{"compound": "Rh-Ni compound Rh5Ni", "space_group": "P-3m1", "method": "optPBE-vdW", "magnetic moment [μB/atom]": 0.12}